First-principles data

According to HSE06+D3(BJ), an S vacancy with added 2 H near the interface of amorphous HfO2 on monolayer MoS2 (1.5 Å into the monolayer MoS2 from interface 1) (remark: one site in one model; the passivant doesn't stay bonded at the defect; a broken-symmetry spin state; its depth differs with its charge; this method missed its lab check) has an isotropic Mo-95 hyperfine coupling of the atom with the most spin (charge state +1) of 41.2 MHz.